Simulation summary

Calculations on the (001) surface of orthorhombic bismuth fluoride (outermost layer F (out of 3 F), subsurface 2 F (out of 3 F) and Bi, from the bulk band edges) with DFT (r2SCAN) yield an ionisation energy of 8.24 eV.